Computed values

Calculations on ordered Hf0.25Zr0.75N(01-11) (P-3m1) with r²SCAN yield a surface energy of 2.22 J/m².

With r²SCAN, we obtain for the (10-10) surface of CdZn3O4 (P3m1) a surface energy of 0.94 J/m².

With r²SCAN, we obtain for AlGa2Hf2(331) (Fdd2) a surface energy of 1.86 J/m².

With r²SCAN, we obtain for Ta5Ge3B(0001) (P63/mcm) a surface energy of 2.16 J/m².

Calculations on SnZnSrSe4(110) (Ama2) with r2SCAN+rVV10 yield a surface energy of 0.40 J/m².

Calculations on InScSe2(0001) (R-3m) with r2SCAN+rVV10 (remark: may be polar) yield a surface energy of 0.62 J/m².

With r²SCAN, we obtain for Bi16GeO40S7(1-21) (P1) a surface energy of 0.45 J/m².

Calculations on VSn3Ag8Te4S8(111) (Fmm2) with r2SCAN+rVV10 (remark: perhaps lowered by a distortion) yield a surface energy of 0.47 J/m².

Calculations on TiK3S3(11-1) (C2/m) with r²SCAN yield a surface energy of 0.26 J/m².

Calculations on Al4Ru(210) (P-421c) with r²SCAN yield a surface energy of 1.54 J/m².

With r²SCAN, we obtain for Ti3PN(130) (Cmcm) a surface energy of 1.59 J/m².

Calculations on the (102) surface of GdNi2Sn2 (P4/nmm) with r²SCAN yield a surface energy of 1.18 J/m².

Calculations on the (10-14) surface of Ba2Ca2Al15 (R-3m) with r²SCAN yield a surface energy of 0.65 J/m².

Calculations on the (01-15) surface of Zr2Zn3Al (R-3m) with r²SCAN yield a surface energy of 1.74 J/m².

Calculations on the (100) surface of PbS3 (P21/m) with r2SCAN+rVV10 yield a surface energy of 0.24 J/m².

Calculations on Sn12FePb3Te16(02-21) (R3m) with r2SCAN+rVV10 yield a surface energy of 0.34 J/m².

With GGA-PBEsol, we obtain for GaY6S4(001) (Cmcm) a surface energy of 1.24 J/m².

With r²SCAN, we obtain for Ga2SrTe4(131) (Cccm) a surface energy of 0.30 J/m².

Calculations on Au2CaSi(110) (P21/c) with r²SCAN yield a surface energy of 0.85 J/m².

With r²SCAN, we obtain for W2CuTbO8(01-1) (P-1) a surface energy of 0.60 J/m².

With r2SCAN+rVV10, we obtain for the (11-2) surface of N6S5 (pentasulfur hexanitride) (C2/c) a surface energy of 0.18 J/m².

Calculations on NbTi5C4(001) (C2/m) with r²SCAN yield a surface energy of 2.26 J/m².

Calculations on W5Nb11(110) (Pm-3m) with r²SCAN yield a surface energy of 2.60 J/m².

Calculations on the (021) surface of MgZn7O8 (Cm) with r²SCAN yield a surface energy of 1.17 J/m².